Simulation summary

When CaHf3S6 [C2/m] is calculated with r2SCAN+rVV10, the plasma frequency along a is 4.42 eV, the plasma frequency along b is 4.53 eV, the plasma frequency along c is 1.94 eV and the highest plasma frequency of any direction is 4.53 eV. When GeClF2 [I4/mcm] is calculated with r2SCAN+rVV10, the plasma frequency along a is 2.73 eV, the plasma frequency along b is 2.73 eV, the plasma frequency along c is 6.15 eV and the highest plasma frequency of any direction is 6.15 eV.